Calculated properties

Crystal & Space group & Case & Theory & Result & measured \\
\hline
barium tetraborate & P2/c & - & r2SCAN & density 3.22 g/cc; cohesive energy per atom 6.62 eV/atom & BaB4O7 (monoclinic, P21/c): density = 3.57 g/cm³ (single crystal) \\
Ca2 Cd1 O6 W1 & R3 & gap: G0W0 & the Bethe-Salpeter equation (on r2SCAN's bands, from G0W0's gap) & computed energy of the lowest optically active exciton (with Eg from G0W0) 4.32 eV & - \\
As1 Ge1 K1 & R3m & - & r2SCAN & atomic volume 27.4 Å³ per atom & - \\
La2PdSn4 & Amm2 & - & r2SCAN & formation energy per atom -0.80 eV/atom & - \\
CaPdPb & P-62m & - & r2SCAN & width of the spectral range with hyperbolic behavior 0.00 eV; CIELAB chroma 11; CIE L* 82; color coordinate a* -6; b* 9; lowest principal plasma energy 3.35 eV & - \\
Y2BiI2 & P-3m1 & - & r2SCAN+rVV10 & formation energy per atom -1.36 eV/atom & - \\
Mo2O6·H2O & R3 & - & r2SCAN+rVV10 & atomic volume 13.3 Å³ per atom & - \\
Cd2 I1 Sb1 & I-42d & - & r2SCAN+rVV10 & computed band gap Eg 1.10 eV & - \\
Nb2 S4 Sn1 & R-3m & - & linear response in r2SCAN & total EPC strength 1.14 & - \\
As1 N2 Sb1 Th2 & P-4m2 & - & r2SCAN+rVV10 & α_sol (flat surface) 42 %; quasi-static Q_LSPR (−ε1/ε2) at 633 nm 1.10; R at 633 nm 64 % & - \\
N2 P1 Rb1 & Cmce & - & r2SCAN & energy above the convex hull of competing phases -42 meV atom⁻¹ & - \\
Ru2 Si1 V1 & Fm-3m & - & r2SCAN & density 9.10 g/cc; energy above the convex hull of competing phases -76 meV atom⁻¹; cohesive energy per atom 6.13 eV/atom; electronic DOS g(EF) 0.51 per eV per atom & - \\